First-principles data

VCr2InB4 (Pmmm) by SevenNet-l3i5 (machine-learned potential) -> lowest zone-center optical phonon frequency (negative if imaginary) 71.72 cm-1